indium zinc oxide (amorphous, 1 In per 2 Zn), O atom (bonded to 2 In and 2 Zn; 2.49 Å from the defect) at an O vacancy with two H 4.1 and 4.2 Å away (charge 0; as two H on metals; the missing O was bonded to 4 In; the metals nearest to the vacant site are In at 2.3 Å, In at 2.6 Å, In at 2.6 Å, In at 2.8 Å and Zn at 3.0 Å) | LAK on r²SCAN geometries (remark: such values missed their lab check; a learned potential made the glass) | ¹⁷O C_Q: 2.74 MHz
m-hafnium dioxide, interstitial H neighboring Ca substituting for Hf, net spin 1 μB at charge -2 and 0 μB at charge -3, in a metastable form at charge -2 | HISS (remark: one charge is never the lowest (negative U); the pair isn't bound at some charges) | generalised configuration coordinate offset ΔQ between the -2 and -3 charge states: 4.14 amu^½ Å | maximum atomic displacement between charge states -2 and -3: 0.56 Å
metal-ferroelectric-metal stack of (111)-oriented Pca2_1 Hf₀.₅Zr₀.₅O₂ and Pt(111) electrodes at zero bias, 6 cation planes thick, ordered alloy, fcc Pt strained to fit the film, abrupt single-domain model, polarization counted from cubic fluorite, with 1/2 O added and 1/2 H added for each outermost cation at its top interface, polarized away from the top interface | r²SCAN+rVV10 (remark: not checked against measurements; an electrode reconstructed) | fraction of the bulk out-of-plane polarization retained at the center of the film: 78 %
clean W(110), band of the bend of CH bonded to two C and W (mixed with the C-C stretch of CH bonded to two C and W; the highest in wavenumber of 7 such; 3 modes per cell) at the reacting site after the step aniline → NHPh* + H* (aniline dissociates at a bond to H), 1.1 nm² cell | rev-vdW-DF2 (remark: not checked against measurements; the product may have lower forms) | out-of-plane IR intensity per cell: 0.7 km/mol
bare anatase TiO2(101), ordered monolayer of the sulfonic acid C10H5F17O3S (R-SO3H → RSO3* + H*, R = 1H,1H,2H,2H-perfluorodecyl, H* on a surface anion), 2.07 molecules per nm², 2 per cell | r²SCAN+rVV10 on rev-vdW-DF2 geometries (remark: this kind of calculation missed its lab check; such changes were mostly too negative) | coating-induced work function change Δφ from the vacuum level shift under flat-band conditions: 0.22 eV
antiferrodistortive strontium titanium oxide, Co substituting for Ti, net spin 1 μB at charge 0 and 2 μB at charge -1, in a metastable form at charge -1 | hybrid DFT (HSE06) (remark: the spin is unsure; a lower electronic state was found; depends on the cell's size; may include a distortion of the host itself; such values missed their lab check) | E(q = 0, Req of q = -1) − E(q = 0, Req of q = 0): 1.08 eV | electron–phonon coupling strength (Huang–Rhys factor) in charge state 0, from the geometry of charge state -1: 24 | 1D effective phonon energy ħΩ, charge 0, 0/-1 CCD: 36 meV | E(q = -1, Req of q = 0) − E(q = -1, Req of q = -1): 1.16 eV | electron–phonon coupling strength (Huang–Rhys factor) in charge state -1, from the geometry of charge state 0: 23 | 1D effective phonon energy ħΩ, charge -1, 0/-1 CCD: 43 meV
ZrCl₄ on clean ZrN(100), coverage 0.73 per nm², intact | rev-vdW-DF2 | min. d(Zr–N), adsorbate Zr to surface N: 2.14 Å
aqueous cleavage of the Si-O bond of Si(OH)3-OGe(OH)3 (a cluster model of SiGe's oxide) by two HF, 3 further explicit waters, etchant at 1 mol/L, its parts already together, associative path | ωB97M-V/C-PCM//B3LYP-D4 (remark: this method missed its lab check; a lower path may exist) | overall free-energy barrier ΔG‡ (25 °C, largest climb from the reactants or any earlier minimum): 57.8 kJ mol⁻¹ | log10 of the Eyring rate constant per bond (s⁻¹) at 25 °C and 1 M preassociated etchant: 2.7
the transition state of the gas-phase protolysis SiH3N(CH3)2 + (CH3)3CNH2 → SiH3NHC(CH3)3 + HN(CH3)2, singlet path | ωB97X-D3(BJ) | distance between the H and N atoms of the bond being made: 1.23 Å | Mayer's bond order for the nascent hydrogen-nitrogen bond: 0.52
amorphous Ta3N5, reaction Ta-N + CH3OH → Ta-OCH3 + H-N of one molecule with one Ta-N bond, at one 1.91 Å bond picked for a low product, with the attacked Ta bonded to 6 N, and the leaving N to 3 Ta at angles of 95° and 112° to the bond | PBE0-D3(BJ) on r²SCAN+rVV10 geometries (remark: a learned potential made the glass) | computed Γ-point band gap of the cell before the molecule is introduced: 2.97 eV
wurtzite AlN (P63mc), Ga on Al's site next to Zn on Al's site, charge +1, spin 1, about Cs symmetry, nucleus: Al with 4 N at 1.87 to 1.90 Å, 3.75 Å from the atom with the most spin, mean of 2 alike | hybrid DFT (HSE06) | ²⁷Al CQ: 3.86 MHz | quadrupole asymmetry parameter: 0.67 | ∫(ρ↑ − ρ↓) dV over the atom's Voronoi cell: -0.001 electrons | site-projected net spin of s character (PAW sphere): -0.003 electrons | p-orbital spin population in the atom's PAW sphere: -0.004 electrons | Nd↑ − Nd↓ in the atom's PAW sphere: 0.004 electrons
third transition state in the aqueous cleavage of the In-O bond of In(OH)2(H2O)-OZn(OH)(H2O)2 (a cluster model of an oxide of In, Ga, Zn or Sn, such as IGZO or ITO) by HF2⁻, 3 further explicit waters, etchant at 1 mol/L, a path on which the metal first binds the new group; at this point: 2 H transfers | B3LYP-D4/C-PCM | magnitude of the imaginary vibrational frequency: 1160 1/cm
Nb at an Ta site in a-Ru₃₇Ta₃₇N₂₆, mean over sites | PBEsol on r²SCAN geometries (remark: not checked against measurements; a learned potential made the glass; only 2 sites gave a value) | substitutional defect formation energy (bulk Nb and bulk Ta reservoirs): 0.05 eV
(101) surface of α-cristobalite SiO₂ with 4.9 Q³ silanols/nm², band of the N-N stretch of NH2 bonded to N (one mode per cell) at the reacting site after the step O-MoCl4* + N2H4 → O-MoCl3(NHNH2)* + HCl (earlier: MoCl5 binds at O-H and loses Cl as HCl), 1.6 nm² cell | DFT-PBEsol (remark: not checked against measurements; the product may have lower forms) | out-of-plane IR intensity per cell: 13 km/mol
amorphous In-Ga-Zn oxide (In:Ga:Zn = 1:2:1), O atom (bonded to 1 In, 1 Ga and 1 Zn; to 3 Ga without the defect; 2.73 Å from the defect) at interstitial H (charge -1; as H on metal; nearest metals Ga at 1.5 Å, Ga at 2.6 Å, Ga at 2.8 Å, Ga at 3.4 Å and Zn at 3.4 Å) | HSE06 on r²SCAN geometries (remark: such values missed their lab check; a learned potential made the glass; usually not the lowest form at this charge; includes a lasting rearrangement of the glass) | ¹⁷O C_Q: -3.50 MHz
near-interfacial O_i defect in an a-HfO₂/a-In₂O₃ stack, 1.0 Å into the amorphous In2O3 from interface 1, bonded to 1 Hf + 2 In at charge +2, bonded to 2 Hf + 2 In at charge -2, Fermi level at the VBM of amorphous In2O3, against O2 molecules | hybrid DFT (HSE06) (remark: one site in one model; the defect moves or rebonds away from this site; not converged with the cell's size; not checked against measurements) | formation energy, charge state 0: 0.80 eV
hafnium zirconate (Pc, no. 7), N substituting for O neighboring La substituting for Zr, polar orthorhombic phase, Hf and Zr in alternate (001) planes, charge +1, spin 1/2, on the O site with 2 Hf and 2 Zr at a mean 2.19 Å, about C1 symmetry, nucleus: Zr with 6 O at 1.97 to 2.25 Å and 1 N at 2.17 Å, 2.17 Å from the atom with the most spin | DD-PBE0 on HSE06 geometries (remark: the isotropic part is numerically unsure by about 3 MHz; the isotropic part lacks core polarization) | ⁹¹Zr Fermi contact term A_iso: 6.27 MHz
a free-standing (111) film of 6 cation layers cut from monoclinic (P21/c) ZrO2, bare, doped with 2 Gd for Zr and 1 O vacancy per 49 Å² cell, dopants in the middle layers | r²SCAN+rVV10 (remark: not checked against measurements; the k-mesh can miss a band edge; 4f levels left out) | IE (higher-E_vac face): 7.11 eV | IE (lower-E_vac face): 6.86 eV | electron affinity (EA) at the higher-vacuum-level face: 3.12 eV | EEA on the low-vacuum-level side of the slab: 2.87 eV | computed band gap Eg (counting any surface states): 4.0 eV
amorphous SiO₂ with an amorphous Al₂O₃ overlayer, O atom (bonded to 3 Al at 1.73 to 1.88 Å; 3.7 Å from the defect's centre; 5.4 Å into the amorphous Al2O3 from the other interface) at an O vacancy (charge 0; 4.4 Å into the amorphous Al2O3 from the interface) in a stack | PBEsol ΔSCF on HSE06 geometries (remark: atoms' shifts narrowly missed their lab check; one small model of the interface; includes a wider rearrangement of the stack; atoms move off their sites) | O 1s core-level shift relative to the same atom in the defect-free structure: 0.77 eV | initial-state contribution to the O 1s core-level shift relative to the same atom without the defect: 0.73 eV | final-state component of the O 1s CLS vs. the same atom in the defect-free cell: 0.04 eV
niobium monophosphide (I4₁md, no. 109), free-standing (112) nanofilm (thickness 0.66 nm), 6 atomic layers, unlike faces with the top one Nb-terminated, with 3.4 F atoms/nm² adsorbed in an ordered layer on the top face, 300 K, current along [1-10] | RPBE on rescaled r²SCAN geometries (remark: not checked against measurements; functionals differ widely on its moments) | G_ball/W: 2.80 G₀/nm | specific ballistic conductance Gb/A: 0.329 ×10¹⁵ S/m² | specific ballistic conductance (G/A) divided by its bulk value: 4.80 | fraction of bulk conductivity at the same constant scattering time: 1.84 | relative contribution of the majority spin channel to the total ballistic conductance: 58 % | ballistic conductance ratio G/G_clean (same crystallographic direction): 0.804
diamond-cubic germanium, substitutional S dopant neighboring a substitutional Al dopant, net spin 0 μB at charge +1 and 1 μB at charge 0 | DFT (r2SCAN) (remark: depends on the cell's size; from an extrapolated curve; such barriers missed their lab check, and real ones can be far lower) | electron capture barrier Eb (classical, CCD, initial charge state q = +1): 0.32 eV
amorphous In-Ga-Zn-O (In:Ga:Zn = 2:1:2), O atom (of those within 4 Å) whose 1s level changes most at interstitial H (charge -1) | HSE06 ΔSCF on r²SCAN geometries (remark: not checked against measurements; a learned potential made the glass; without the cell's charged background, about 0.2 eV higher per unit of positive charge; some sites aren't minima in HSE06; some sites include a lasting rearrangement of the glass; most sites probably have a lower form) | average O 1s BE shift for the 4 sites with 1 In and 3 Zn nearest neighbors (vs. the O mean in the defect-free film): -0.41 eV
one He atom on free-standing graphene with a divacancy rebuilt as three pentagons and three heptagons, in its physisorption well | r²SCAN+rVV10 | distance d from the membrane midplane: 3.00 Å | distance to the defect center projected onto the sheet plane: 1.89 Å | net Bader charge of helium: 0.00 e | distance from the guest He to the nearest C atom in the sheet: 3.37 Å | maximum atomic displacement in the sheet: 0.00 Å | total magnetic moment μ_tot (spin contribution): 0.00 μ_B
oxygen vacancy with an added fluorine atom near the interface of Al₂O₃ deposited on GaN(0001), 1.1 Å into the amorphous Al2O3 from interface 2, the N face, (000-1), of GaN against Al2O3 | hybrid DFT (HSE06) (remark: one site in one model) | integrated spin density in charge state +1: 0.00 μ_B | d(F–Al), shortest bond of the F atom, q = +1: 1.765 Å | IAO charge of the F atom, charge state +1: -0.47 e
β-Si3N4 (P63/m), C on Si's site next to Ti on Si's site, net spin 0 μB at charge 0 and 1 μB at charge -1, in a metastable form at charge 0 | hybrid DFT (HSE06) | generalised configuration coordinate offset ΔQ between the 0 and -1 charge states: 0.96 amu^½ Å | maximum atomic displacement between charge states 0 and -1: 0.07 Å
hydroxylated (0001) slab of hexagonal La₂O₃ bearing 10.0 OH per square nanometer of surface, reaction O-H* + O-Ta(NtBu)(NEt2)2* → (O)2Ta(NtBu)(NEt2)* + HNEt2 (later ligand exchange; following O-H* + Ta(NtBu)(NEt2)3 → O-Ta(NtBu)(NEt2)2* + HNEt2; the grafted Ta is bonded to one O and one OH of the surface), 1.20 nm² cell | HSE06-D3(BJ)//r²SCAN+rVV10 (remark: r2SCAN+rVV10 missed its lab check on barriers; may be largely strain; other bonds change too; the path ends above the lowest product, and the step's own rise may be far lower) | ΔE‡_overall, largest rise from any state to a subsequent one, desorption step included: 1.24 eV
zinc-blende SiGe (F-43m), P on Ge's site next to Sb on Si's site, an ordered alloy, charge +1, spin 1/2, about C3v symmetry, nucleus: Si with 4 Ge at 2.39 to 2.40 Å, 9.64 Å from the atom with the most spin, mean of 3 alike | DD-PBE0 on HSE06 geometries (remark: rough, as it's sensitive to the k-mesh; the isotropic part lacks core polarization) | ²⁹Si isotropic hyperfine coupling constant: -18.4 MHz | anisotropic ²⁹Si hyperfine constant b (A∥ = a + 2b): -0.24 MHz
gallium zinc oxide (amorphous, 1 Ga per 2 Zn), Ga atom (bonded to 4 O; 3.64 Å from the defect) at interstitial H (charge -1; as H on metal; nearest metals Ga at 1.6 Å, Zn at 2.9 Å, Zn at 3.1 Å, Ga at 3.2 Å and Zn at 3.4 Å) | LAK on r²SCAN geometries (remark: such values missed their lab check; a learned potential made the glass; usually not the lowest form at this charge; the sign means little, as η is near 1) | C_Q(⁷¹Ga): 15.5 MHz
bare w-ZnO(101̄0), O atom (in C5H7O2; bonded to C, and to Zn of the surface; one of 2 alike) of reacted acetylacetone (enol) (split into C5H7O2 (on Zn) and H (on O)), coverage 0.75 per nm² | PBEsol ΔSCF on r²SCAN+rVV10 geometries (remark: not checked against measurements; other products may be lower) | O 1s XPS chemical shift from O bound to C in gas-phase acetylacetone (Hacac): -0.41 eV
clean GaAs(001)-c(4×4)β, strained by −3.0% in its plane, neutral Zn atom on Ga's site, 1.20 nm² cell | r²SCAN+rVV10 | mean Zn–host bond length with Zn two atomic layers below the topmost layer: 2.45 Å | fifth-layer mean Zn–host bond length: 2.41 Å | mean length of the Zn atom's bonds to the host (in the seventh atomic layer): 2.41 Å | mean Zn–host bond length in the ninth atomic layer: 2.40 Å
an extra Mo atom in densified amorphous SiO2, Fermi level at mid-gap | PBEsol on r²SCAN geometries (remark: not checked against measurements; the glass is a bond-switching model; this method may prefer other sites) | most stable charge state: 1 e
the aqueous oxidation of the Si-Si bond of SiH2(SiH3)-SiH3 (a cluster model of silicon) by H2O2, 6 further explicit waters, etchant at 1 mol/L, multistep oxidation | PBE0-D3(BJ)/SMD//B3LYP-D4 (remark: this method missed its lab check; the change with temperature is unreliable) | base-10 logarithm of the per-bond Eyring rate in s⁻¹ at 80 °C and an etchant concentration of 1 mol L⁻¹: -4.6